Calculated properties

crystal; space group; system; theory; remark; result
tetragonal AuGaNi₂; P4/mmm; -1.2% biaxial strain parallel to (001); DFT-PBEsol; without LO-TO splitting; highest optical phonon frequency at Γ 246 cm⁻¹
monoclinic GeInS₃; C2/m; -; r2SCAN+D3(BJ); -; enthalpy of formation -0.6 eV atom⁻¹
Ba3Lu2O7; I4/mmm; +1% biaxial strain in the (110) plane; DFT-PBEsol; without LO-TO splitting; highest optical phonon frequency at Γ 537 cm⁻¹
LaAuGa2; R-3m; -; vdW-DF2; -; enthalpy of formation -0.6 eV atom⁻¹
orthorhombic NTiZr₂; Immm; -; DFT-PBEsol; -; "mean density of states in a window of roughly ±0.4 eV centred on E_F 0.752 states/eV per atom; maximum zone-centre vibrational frequency of the computational cell 642.7 cm⁻¹"
tetragonal O₄Pb₃Sn; I4mm; -; DFT-PBEsol; "doubtful: it relaxed to a cell whose proportions differ from the given one's by over 8%; without LO-TO splitting"; highest optical phonon frequency at Γ 483 cm⁻¹
cubic Au₃Te₄V; P4̄3m; using the Ag₃VTe₄ cell parameters; mBJ; -; computed band gap E_g 0.7 eV
monoclinic Ta₁₀TiZr; C2/m; -; SevenNet-l3i5 (machine-learned potential); -; incompressibility 173 GPa
TaCoRh; C2/m; -1.5% biaxial strain in the (001) plane, other dimensions held; DFT-PBEsol; without LO-TO splitting; highest optical phonon frequency at Γ 267 cm⁻¹
tetragonal AuMgSi₂Sr; I4̄m2; -; DFT-HSE06; -; lowest optical phonon frequency at Γ (imaginary shown as negative) 83.54 cm⁻¹
orthorhombic BIn₂P₃; Imm2; -; DFT-HSE06; -; electron band mass 0.34 m₀
orthorhombic Co₂MoTa₃; Fmm2; -; DFT-r2SCAN; -; average volume per atom 15 Å3/atom
tetragonal Ge₃MoNbTi₃; P4mm; -; HSE12s; -; average volume per atom 16 Å3/atom
tetragonal AgAu₂Nb; P4/mmm; -; PET-OMAD-S (machine-learned potential); -; "Voigt–Reuss–Hill shear modulus 38.61 GPa; E_VRH 106.6 GPa; c11 181.4 GPa; c12 122.1 GPa; c13 137.1 GPa; c33 185.4 GPa"
monoclinic S₂Sc₃Se₂; C2/m; +2% biaxial strain parallel to (001); DFT-r2SCAN; without LO-TO splitting; highest optical phonon frequency at Γ 300 cm⁻¹
orthorhombic Ba₂Cu₂In; Immm; -; DFT-HSE06; -; enthalpy of formation -0.2 eV atom⁻¹